Relaxed structures from a DFT study of interstitial N near the interface of amorphous HfO2 on amorphous In3GaZn2O8

They can include metastable forms and reference structures, such as a clean host or a free molecule. Learned potentials proposed many of the starting structures, and made any amorphous part.

A periodic cell (Ga10Hf40In30NO160Zn20, charge +2, net moment 1 μB), relaxed in r2SCAN:
261
Lattice="11 0 0 0 11 0 0 0 26.6804" pbc="T T T"
O 7.856 0.963 0.088
N 6.208 7.293 0.06
In 1.82 9.18 0.136
O 4.313 5.41 0.201
O 7.334 7.506 0.212
O 3.6 8.16 0.539
O 4.042 0.186 0.591
Ga 0.779 4.088 0.753
O 10.438 5.499 0.909
In 9.592 1.857 0.985
Zn 4.825 1.924 1.058
O 0.429 7.808 1.093
O 6.664 9.694 1.152
O 6.953 5.162 1.569
O 0.959 10.312 1.694
In 10.041 9.409 1.792
O 1.942 5.062 1.917
In 3.786 6.42 1.944
O 0.49 2.669 1.975
In 4.602 9.64 1.972
Zn 7.18 0.394 2.103
In 8.819 5.329 2.347
O 9.174 0.225 2.447
In 1.804 1.038 2.436
Ga 0.786 6.468 2.387
O 8.873 7.678 2.363
O 3.49 2.27 2.514
O 6.207 2.139 2.592
Zn 7.08 8.304 2.612
Zn 5.934 4.025 2.652
O 9.035 3.183 2.76
O 5.221 7.728 2.85
O 2.241 7.344 3.141
O 3.122 10.487 3.261
Zn 2.956 3.918 3.365
O 4.577 5.059 3.492
O 5.84 10.669 3.525
O 10.595 5.822 3.637
Zn 4.477 1.052 3.846
Zn 7.711 2.375 3.967
In 10.913 3.528 3.997
In 1.762 9.122 3.986
O 10.614 9.178 3.959
O 0.656 1.352 4.278
O 7.937 5.696 4.285
In 9.969 0.117 4.574
In 9.315 7.436 4.555
O 7.256 8.217 4.643
In 5.679 6.588 4.709
O 1.816 3.907 4.892
O 8.044 0.705 4.974
In 6.628 10.004 5.389
O 3.549 1.399 5.468
O 7.03 3.111 5.655
O 9.765 3.686 5.681
O 3.837 6.889 5.802
Ga 8.072 4.679 5.86
O 1.914 9.056 6.019
In 1.581 1.396 6.239
In 2.602 5.239 6.314
O 6.307 5.527 6.358
O 4.766 9.707 6.412
O 10.772 0.103 6.538
O 9.823 8.018 6.479
Ga 3.472 8.403 6.772
Ga 4.246 0.436 6.897
Zn 5.491 3.575 6.88
In 7.648 1.468 7.003
Zn 0.279 9.196 7.023
O 7.52 10.376 7.219
O 5.584 1.558 7.41
O 3.82 4.18 7.547
O 8.779 5.365 7.463
O 0.982 5.623 7.484
In 10.551 4.052 7.701
O 2.708 0.385 7.861
O 0.88 2.381 7.947
Ga 9.117 7.126 7.898
O 9.116 2.347 8.1
Zn 6.474 6.024 8.188
In 10.37 0.613 8.584
O 3.059 8.087 8.558
O 7.527 7.621 8.713
O 6.375 4.036 8.77
O 0.547 9.768 8.895
Zn 1.399 6.713 9.051
In 7.049 9.717 9.117
O 10.373 7.076 9.247
Zn 5.437 1.325 9.44
Zn 2.114 2.08 9.421
In 2.656 9.97 9.504
In 4.38 4.441 9.601
O 4.941 10.408 9.599
O 7.31 1.184 9.686
O 9.097 10.06 9.732
In 8.053 3.37 9.769
O 10.066 4.279 9.81
O 5.375 6.37 9.797
O 4.01 2.442 9.914
O 2.702 5.658 10.196
Ga 10.524 8.811 10.287
O 10.474 1.251 10.532
In 3.791 7.372 10.685
O 2.312 0.542 10.773
Ga 9.807 5.95 10.769
O 1.273 7.914 10.754
O 8.012 5.286 11.139
In 7.013 7.091 11.078
O 6.602 9.105 11.139
In 8.573 0.592 11.249
O 1.67 3.026 11.199
O 9.166 7.693 11.338
O 3.497 9.173 11.601
Ga 5.126 10.148 11.587
In 10.638 3.074 11.654
O 8.526 2.71 11.767
Zn 0.772 0.402 11.88
In 3.592 1.956 11.977
O 4.076 4.098 12.066
In 2.07 4.865 12.077
O 10.84 9.707 12.087
O 5.45 0.9 12.233
O 10.892 5.288 12.158
O 5.27 6.84 12.478
In 1.392 8.358 12.801
Zn 8.102 4.266 12.87
O 8.053 10.694 13.002
In 9.146 8.817 13.123
O 10.821 1.497 13.195
Ga 5.013 5.162 13.195
O 2.326 6.507 13.405
O 2.633 1.02 13.61
O 6.43 4.14 13.71
O 5.228 9.87 13.678
O 1.219 3.904 13.922
O 10.704 7.582 13.924
O 7.684 7.642 13.955
Zn 5.827 8.035 13.985
Hf 6.424 0.388 14.218
O 9.271 4.646 14.35
Hf 0.075 5.655 14.338
Zn 3.414 10.38 14.361
Zn 9.85 0.688 14.744
Hf 1.203 2.05 14.709
O 2.28 8.776 14.725
O 5.215 1.924 15.026
O 4.37 5.286 14.961
Hf 3.163 6.928 15.35
O 8.185 0.208 15.417
O 0.576 0.003 15.475
Zn 8.287 6.729 15.494
O 10.409 2.418 15.71
Hf 5.872 3.872 15.672
O 4.901 7.998 15.689
O 1.517 5.83 15.878
O 7.552 2.706 16.245
O 10.015 5.972 16.237
O 5.915 10.794 16.205
O 2.449 2.395 16.297
Hf 9.226 3.911 16.324
O 7.024 5.397 16.32
O 3.242 10.695 16.321
Hf 1.454 9.692 16.66
Hf 4.381 1.259 16.8
O 7.671 7.941 17
Hf 5.877 8.943 17.243
Hf 7.834 0.843 17.289
O 4.845 3.375 17.325
O 2.538 7.738 17.28
O 10.86 8.268 17.313
O 0.003 4.042 17.634
Hf 0.599 6.357 17.606
O 9.605 10.684 17.873
Hf 1.796 3.129 18.014
O 8.55 4.572 18.161
O 5.973 1.258 18.292
Hf 7.004 5.973 18.32
O 5.28 7.308 18.322
Hf 9.119 8.748 18.283
O 7.311 10.033 18.484
O 1.844 10.243 18.543
O 8.981 1.954 18.578
O 3.351 1.887 18.689
O 2.134 5.041 18.686
O 4.756 9.783 18.838
Hf 3.472 8.152 19.141
O 0.71 1.86 19.17
Hf 5.224 2.961 19.377
Hf 9.906 3.633 19.414
O 8.249 7.151 19.431
O 5.995 4.783 19.481
O 10.632 5.903 19.464
O 1.475 7.674 19.74
Hf 9.96 0.423 19.767
Hf 2.525 0.508 20.005
O 10.081 9.165 20.032
Hf 6.225 10.97 20.105
O 6.765 2.179 20.539
Hf 1.55 5.739 20.537
O 3.715 6.664 20.518
O 4.531 0.98 20.708
O 8.61 4.542 20.682
O 2.98 9.567 20.825
O 0.492 4.004 20.903
O 8.192 10.844 20.924
O 0.625 0.041 20.977
O 9.668 2.111 21.015
O 4.218 3.624 21.036
Hf 9.298 6.38 21.047
Hf 0.775 8.977 21.223
O 2.298 1.861 21.649
O 5.979 9.676 21.735
O 0.136 6.933 21.892
Hf 7.582 3.311 21.953
Hf 4.487 5.438 21.976
Hf 0.401 2.252 22.052
O 8.07 7.671 22.076
O 6.48 5.055 22.407
O 2.365 5.576 22.385
Hf 4.118 2.132 22.557
Hf 4.11 9.15 22.582
Hf 8.056 9.627 22.57
O 10.12 9.407 22.825
O 2.058 8.495 22.862
O 8.959 5.369 22.99
O 4.013 0.076 23.12
O 6.14 2.232 23.212
O 4.863 7.218 23.159
O 8.694 2.664 23.532
O 4.127 4.068 23.515
O 0.365 0.795 23.585
Hf 7.35 6.537 23.668
Hf 1.365 6.764 23.657
O 0.365 3.321 23.775
O 7.201 8.593 24.346
O 8.495 10.902 24.301
O 3.156 1.976 24.576
Hf 9.594 4.263 24.615
Hf 10.617 10.249 24.633
O 4.055 9.097 24.74
Hf 7.265 1.869 24.885
O 0.073 5.792 24.904
O 2.829 6.128 24.937
O 5.965 5.877 25.052
O 0.557 8.336 25.133
Hf 3.916 0.111 25.174
O 5.984 0.172 25.197
Hf 0.992 1.92 25.196
O 8.603 6.24 25.318
Hf 4.413 7.184 25.348
Hf 3.746 4.019 25.453
O 1.869 10.769 25.457
O 7.955 3.602 25.699
Hf 7.449 9.931 25.893
O 10.638 0.699 26.146
O 5.347 2.899 26.132
O 10.545 3.216 26.216
Hf 10.213 7.082 26.177
O 2.091 3.359 26.344
O 9.39 9.152 26.326
Zn 6.514 4.617 26.495

A periodic cell (Ga10Hf40In30NO160Zn20, charge +1), relaxed in r2SCAN:
261
Lattice="11 0 0 0 11 0 0 0 26.6804" pbc="T T T"
In 1.758 9.23 0.153
O 4.441 5.594 0.346
O 3.788 0.298 0.624
O 3.542 8.254 0.637
Ga 0.847 4.114 0.721
In 9.615 1.869 0.911
O 10.478 5.496 0.907
N 6.997 8.879 0.887
O 6.202 10.09 0.966
Zn 4.736 1.957 1.059
O 0.406 7.822 1.086
O 7.015 5.634 1.65
In 9.916 9.382 1.76
O 0.898 10.277 1.79
O 0.519 2.693 1.943
O 1.957 5.093 1.941
Zn 7.139 0.527 2.044
In 3.679 6.508 2.047
In 4.462 9.691 2.098
In 1.807 1.054 2.349
Zn 5.917 4.221 2.33
O 9.096 0.233 2.375
O 6.27 2.348 2.389
In 8.917 5.26 2.398
Ga 0.726 6.466 2.38
Zn 6.987 7.628 2.438
O 8.955 7.566 2.379
O 3.487 2.303 2.575
O 9.042 3.155 2.751
O 5.085 7.799 2.968
O 2.119 7.383 3.205
Zn 2.99 3.961 3.405
O 3.036 10.553 3.367
O 4.617 5.085 3.46
O 5.779 10.838 3.499
O 10.627 5.758 3.681
Zn 4.363 1.092 3.93
Zn 7.596 2.432 3.92
In 1.597 9.193 3.946
In 10.94 3.506 4.016
O 10.471 9.215 3.971
O 0.641 1.348 4.255
O 7.964 5.647 4.308
In 9.906 0.179 4.517
In 9.253 7.435 4.557
O 7.188 8.143 4.607
In 5.609 6.584 4.779
O 7.978 0.724 4.912
O 1.829 3.912 4.906
In 6.586 9.973 5.278
O 3.514 1.458 5.564
O 7.001 3.094 5.663
O 9.76 3.636 5.692
O 3.77 6.873 5.83
Ga 8.065 4.643 5.872
O 1.845 9.101 5.985
In 1.534 1.32 6.247
O 4.718 9.706 6.35
In 2.565 5.216 6.359
O 6.286 5.498 6.381
O 10.693 0.102 6.513
O 9.798 7.969 6.485
Ga 3.396 8.428 6.733
Ga 4.233 0.416 6.932
Zn 5.466 3.55 6.902
In 7.626 1.427 6.955
Zn 0.211 9.195 6.998
O 7.455 10.336 7.149
O 5.574 1.542 7.432
O 8.755 5.319 7.486
O 0.944 5.584 7.521
O 3.806 4.178 7.581
In 10.524 4.006 7.711
O 2.681 0.334 7.877
Ga 9.101 7.081 7.906
O 0.848 2.331 7.958
O 9.067 2.313 8.095
Zn 6.452 5.998 8.205
O 3.017 8.073 8.526
In 10.332 0.597 8.582
O 7.513 7.594 8.72
O 6.347 4.015 8.8
O 0.5 9.753 8.874
Zn 1.384 6.709 9.055
In 7.021 9.7 9.076
O 10.354 7.049 9.26
Zn 2.093 2.041 9.422
Zn 5.42 1.308 9.456
In 2.607 9.924 9.518
In 4.358 4.423 9.63
O 4.921 10.385 9.579
O 7.287 1.147 9.695
O 9.061 10.038 9.713
In 8.027 3.334 9.774
O 10.038 4.243 9.82
O 5.355 6.357 9.807
O 3.983 2.417 9.918
O 2.678 5.654 10.212
Ga 10.49 8.798 10.278
O 10.443 1.228 10.536
In 3.78 7.354 10.702
O 1.27 7.946 10.736
O 2.284 0.512 10.778
Ga 9.785 5.923 10.775
O 7.993 5.271 11.149
In 7.002 7.082 11.078
O 6.591 9.095 11.119
O 1.649 3.006 11.199
In 8.546 0.56 11.251
O 9.152 7.677 11.341
O 3.492 9.161 11.599
Ga 5.119 10.135 11.575
In 10.615 3.052 11.66
O 8.499 2.686 11.776
Zn 0.747 0.388 11.886
In 3.568 1.935 11.979
O 4.065 4.085 12.063
In 2.051 4.842 12.087
O 10.811 9.694 12.081
O 5.431 0.888 12.223
O 10.879 5.272 12.158
O 5.257 6.827 12.481
In 1.374 8.348 12.798
Zn 8.091 4.249 12.881
O 8.033 10.668 13.005
In 9.131 8.8 13.127
O 10.808 1.489 13.198
Ga 5.002 5.147 13.201
O 2.315 6.497 13.394
O 2.619 1.012 13.612
O 6.417 4.128 13.716
O 5.219 9.858 13.669
O 1.208 3.892 13.931
O 10.693 7.57 13.921
O 7.672 7.619 13.953
Zn 5.818 8.025 13.987
Hf 6.409 0.379 14.224
O 9.267 4.632 14.354
Hf 0.068 5.645 14.35
Zn 3.406 10.37 14.36
Zn 9.839 0.679 14.747
Hf 1.192 2.036 14.727
O 2.275 8.767 14.706
O 5.21 1.918 15.029
O 4.363 5.281 14.963
Hf 3.155 6.931 15.346
O 8.171 0.21 15.413
Zn 8.289 6.723 15.5
O 0.566 10.992 15.464
O 10.396 2.404 15.714
Hf 5.868 3.863 15.687
O 4.898 7.986 15.69
O 1.514 5.837 15.879
O 10.014 5.963 16.238
O 5.898 10.779 16.191
O 2.437 2.392 16.302
O 7.548 2.703 16.252
Hf 9.225 3.908 16.341
O 7.04 5.38 16.326
O 3.224 10.696 16.309
Hf 1.442 9.693 16.676
Hf 4.375 1.247 16.808
O 7.678 7.931 16.999
Hf 5.876 8.939 17.243
Hf 7.843 0.843 17.295
O 4.826 3.365 17.323
O 2.55 7.751 17.273
O 10.862 8.258 17.313
O 0.013 4.042 17.623
Hf 0.609 6.347 17.63
O 9.611 10.682 17.854
Hf 1.802 3.133 18.028
O 8.568 4.56 18.181
O 5.982 1.261 18.278
Hf 7.036 5.971 18.325
O 5.304 7.299 18.336
Hf 9.124 8.742 18.29
O 7.31 10.024 18.465
O 1.791 10.296 18.533
O 8.988 1.953 18.579
O 3.349 1.869 18.688
O 2.141 5.041 18.677
O 4.732 9.782 18.787
Hf 3.495 8.115 19.141
O 0.672 1.898 19.179
Hf 5.229 2.953 19.39
Hf 9.929 3.623 19.43
O 6.023 4.76 19.449
O 8.31 7.124 19.417
O 10.653 5.875 19.469
Hf 10.019 0.427 19.736
O 1.488 7.658 19.71
Hf 2.577 0.479 20.023
O 10.113 9.178 20.017
Hf 6.266 10.991 20.103
O 6.777 2.165 20.543
O 3.694 6.597 20.491
Hf 1.583 5.742 20.564
O 4.556 0.98 20.7
O 8.653 4.508 20.738
O 3.031 9.535 20.795
O 0.528 4.005 20.904
O 8.245 10.871 20.854
O 0.675 0.036 20.973
O 9.684 2.098 21.048
O 4.243 3.625 21.048
Hf 9.348 6.345 21.078
Hf 0.807 8.967 21.23
O 2.328 1.862 21.608
O 6.029 9.703 21.675
O 0.193 6.909 21.895
Hf 0.434 2.249 22.029
Hf 7.572 3.277 21.994
Hf 4.498 5.444 22.004
O 8.102 7.651 21.986
O 6.492 5.023 22.364
O 2.395 5.576 22.425
Hf 8.186 9.61 22.476
Hf 4.122 2.134 22.583
Hf 4.192 9.137 22.572
O 2.135 8.478 22.838
O 10.263 9.362 22.759
O 5.064 7.249 22.99
O 4.035 0.067 23.104
O 8.933 5.436 23.06
O 6.104 2.279 23.223
O 4.119 4.085 23.547
O 0.39 0.83 23.575
Hf 7.245 6.597 23.586
O 8.563 2.74 23.694
O 0.32 3.336 23.743
Hf 1.455 6.789 23.718
O 7.221 8.644 24.111
O 8.636 10.758 24.201
O 3.134 1.938 24.54
Hf 9.585 4.285 24.644
Hf 10.656 10.25 24.605
O 4.124 9.093 24.716
O 0.061 5.823 24.886
O 5.859 5.852 24.991
O 2.97 6.28 24.99
Hf 7.031 2.117 25.095
O 0.59 8.328 25.119
Hf 3.899 0.11 25.162
O 5.969 0.274 25.16
Hf 1.046 1.968 25.15
O 8.505 6.35 25.415
O 1.869 10.704 25.377
Hf 3.896 4.243 25.496
Hf 4.576 7.33 25.599
Hf 7.435 9.912 25.711
O 8.003 3.752 25.928
O 5.338 2.923 26.13
O 10.745 0.712 26.162
O 10.618 3.236 26.193
Hf 10.212 7.119 26.166
O 2.188 3.512 26.265
O 9.439 9.158 26.258
Zn 7.018 5.351 26.448
O 6.341 8.165 26.52
O 7.89 1.002 26.674

A periodic cell (Ga10Hf40In30NO160Zn20, charge +1), relaxed in r2SCAN:
261
Lattice="11 0 0 0 11 0 0 0 26.6804" pbc="T T T"
N 6.101 7.494 0.207
In 1.788 9.201 0.167
O 4.27 5.421 0.267
O 4.173 0.16 0.587
O 3.561 8.195 0.599
Ga 0.83 4.099 0.749
In 9.601 1.891 0.948
O 10.468 5.493 0.915
Zn 4.896 1.891 1.079
O 0.405 7.823 1.122
O 6.859 9.792 1.226
O 7.011 5.431 1.626
In 9.963 9.421 1.802
O 0.939 10.285 1.792
O 1.946 5.074 1.946
O 0.525 2.679 1.974
In 3.748 6.47 1.99
Zn 7.018 7.809 1.98
In 4.717 9.681 2.012
Zn 7.232 0.39 2.264
O 8.866 7.626 2.318
O 9.222 0.303 2.429
In 1.812 1.052 2.419
O 6.345 2.244 2.448
In 8.902 5.293 2.4
Ga 0.775 6.475 2.404
O 3.535 2.258 2.527
Zn 5.954 4.105 2.461
O 9.078 3.189 2.771
O 5.24 7.755 2.85
O 2.208 7.352 3.193
O 3.136 10.498 3.245
Zn 3.015 3.929 3.353
O 4.633 5.071 3.452
O 5.811 10.787 3.584
O 10.605 5.835 3.675
Zn 4.371 1.029 3.917
In 1.696 9.175 3.911
Zn 7.694 2.427 3.955
In 10.961 3.533 4.016
O 10.529 9.192 3.961
O 0.685 1.354 4.291
O 7.948 5.659 4.302
In 9.228 7.47 4.545
In 9.968 0.158 4.559
In 5.727 6.594 4.709
O 7.225 8.143 4.789
O 8.034 0.708 4.935
O 1.86 3.943 4.865
In 6.624 9.969 5.368
O 3.523 1.428 5.544
O 7.039 3.096 5.664
O 9.784 3.661 5.689
O 3.853 6.895 5.789
Ga 8.082 4.662 5.877
O 1.902 9.114 5.961
In 1.561 1.333 6.275
In 2.617 5.252 6.309
O 6.298 5.487 6.368
O 4.756 9.722 6.411
O 10.74 0.094 6.537
O 9.842 7.981 6.477
Ga 3.446 8.421 6.723
Ga 4.251 0.434 6.942
Zn 5.489 3.574 6.888
In 7.646 1.455 6.974
Zn 0.273 9.182 6.994
O 7.515 10.375 7.207
O 5.589 1.564 7.433
O 8.781 5.34 7.482
O 0.99 5.595 7.488
O 3.814 4.181 7.556
In 10.556 4.03 7.708
O 2.705 0.361 7.897
Ga 9.121 7.107 7.893
O 0.865 2.349 7.967
O 9.1 2.33 8.101
Zn 6.464 6.02 8.182
O 3.031 8.076 8.515
In 10.342 0.593 8.59
O 7.532 7.606 8.717
O 6.366 4.029 8.793
O 0.527 9.752 8.878
Zn 1.403 6.709 9.036
In 7.043 9.708 9.104
O 10.375 7.055 9.251
Zn 2.109 2.046 9.429
Zn 5.442 1.322 9.46
In 2.632 9.931 9.517
In 4.37 4.429 9.604
O 4.944 10.398 9.592
O 7.309 1.17 9.709
O 9.085 10.046 9.735
In 8.047 3.351 9.772
O 10.062 4.257 9.818
O 5.365 6.367 9.79
O 4 2.428 9.922
O 2.691 5.649 10.203
Ga 10.514 8.797 10.278
O 10.466 1.234 10.538
In 3.786 7.354 10.693
O 1.286 7.93 10.741
O 2.304 0.515 10.784
Ga 9.802 5.931 10.769
O 8.008 5.274 11.145
In 7.01 7.079 11.068
O 6.603 9.092 11.134
O 1.662 3.007 11.205
In 8.569 0.577 11.263
O 9.166 7.678 11.334
O 3.503 9.16 11.592
Ga 5.128 10.137 11.578
In 10.63 3.059 11.661
O 8.519 2.7 11.777
Zn 0.764 0.387 11.889
In 3.581 1.94 11.983
O 4.067 4.085 12.072
In 2.06 4.847 12.083
O 10.828 9.691 12.084
O 5.442 0.889 12.231
O 10.887 5.278 12.161
O 5.262 6.824 12.473
In 1.377 8.34 12.801
Zn 8.097 4.257 12.879
O 8.043 10.672 13.008
In 9.135 8.799 13.119
O 10.805 1.482 13.197
Ga 5.006 5.149 13.2
O 2.317 6.492 13.404
O 2.62 1.008 13.613
O 6.421 4.127 13.712
O 5.218 9.854 13.669
O 1.204 3.889 13.926
O 7.674 7.618 13.943
O 10.692 7.566 13.925
Zn 5.818 8.022 13.98
Hf 6.409 0.375 14.221
O 9.264 4.635 14.359
Hf 0.066 5.64 14.352
Zn 3.405 10.365 14.36
Hf 1.185 2.034 14.718
O 2.271 8.763 14.712
Zn 9.832 0.68 14.753
O 5.208 1.915 15.022
O 4.366 5.279 14.964
O 8.162 0.212 15.417
Hf 3.152 6.92 15.351
Zn 8.287 6.719 15.488
O 0.559 10.989 15.466
O 10.393 2.41 15.712
Hf 5.866 3.856 15.679
O 4.891 7.984 15.682
O 1.506 5.826 15.887
O 10.006 5.961 16.247
O 5.889 10.775 16.191
O 2.432 2.387 16.293
O 7.54 2.699 16.257
Hf 9.216 3.907 16.348
O 7.044 5.37 16.317
O 3.22 10.687 16.313
Hf 1.435 9.682 16.665
Hf 4.365 1.247 16.798
O 7.656 7.93 16.984
Hf 5.859 8.934 17.242
Hf 7.822 0.839 17.298
O 4.818 3.361 17.314
O 2.539 7.741 17.273
O 10.85 8.257 17.305
O 10.998 4.036 17.634
Hf 0.596 6.348 17.633
O 9.586 10.68 17.848
Hf 1.788 3.126 18.017
O 8.554 4.556 18.192
O 5.959 1.249 18.278
Hf 7.015 5.965 18.311
O 5.281 7.29 18.326
Hf 9.104 8.741 18.27
O 7.29 10.015 18.468
O 1.79 10.264 18.531
O 8.973 1.95 18.58
O 3.336 1.867 18.677
O 2.131 5.033 18.684
O 4.725 9.769 18.813
Hf 3.473 8.116 19.147
O 0.678 1.87 19.159
Hf 5.207 2.947 19.378
Hf 9.916 3.618 19.439
O 6.022 4.744 19.436
O 8.282 7.125 19.404
O 10.628 5.863 19.474
Hf 9.978 0.417 19.741
O 1.464 7.643 19.702
Hf 2.537 0.482 20.004
O 10.081 9.169 20.001
Hf 6.225 10.962 20.111
O 6.751 2.159 20.532
O 3.695 6.633 20.525
Hf 1.545 5.725 20.556
O 4.525 0.975 20.694
O 8.654 4.508 20.765
O 2.982 9.539 20.802
O 0.516 3.975 20.909
O 8.206 10.855 20.865
O 0.638 0.032 20.967
O 9.681 2.079 21.036
O 4.224 3.638 21.034
Hf 9.292 6.366 21.074
Hf 0.769 8.963 21.209
O 2.3 1.855 21.606
O 5.985 9.691 21.715
O 0.135 6.905 21.876
Hf 0.411 2.224 22.046
Hf 7.507 3.303 21.971
Hf 4.465 5.444 22.024
O 8.021 7.656 21.984
O 6.462 5.059 22.347
O 2.34 5.588 22.41
Hf 8.128 9.607 22.507
Hf 4.093 2.13 22.562
Hf 4.105 9.133 22.592
O 10.204 9.359 22.744
O 2.048 8.479 22.834
O 4.016 0.066 23.106
O 8.909 5.476 23.102
O 4.957 7.253 23.126
O 6.075 2.273 23.205
O 4.067 4.064 23.511
O 0.456 0.763 23.585
O 8.552 2.75 23.626
Hf 7.257 6.607 23.648
Hf 1.359 6.781 23.694
O 0.299 3.286 23.772
O 7.369 8.627 24.216
O 8.641 10.809 24.219
O 3.162 1.954 24.558
Hf 9.585 4.253 24.633
Hf 10.603 10.257 24.583
O 3.915 9.079 24.712
O 5.836 5.764 24.95
O 10.975 5.847 24.886
Hf 7.046 2.1 25.039
O 2.806 6.143 24.952
O 6.013 0.215 25.13
Hf 3.932 0.086 25.162
Hf 1.034 1.907 25.211
O 0.538 8.37 25.16
Hf 3.828 4.063 25.477
O 8.434 6.37 25.503
Hf 4.412 7.178 25.479
O 1.927 10.854 25.595
O 7.997 3.724 25.87
Hf 7.514 10.066 25.868
O 10.658 0.681 26.138
O 5.363 2.851 26.098
O 6.104 8.424 26.059
O 10.593 3.22 26.22
Hf 10.165 7.112 26.221
O 2.142 3.38 26.33
Zn 6.92 5.23 26.441
O 9.35 9.128 26.384
O 7.908 1.038 26.64
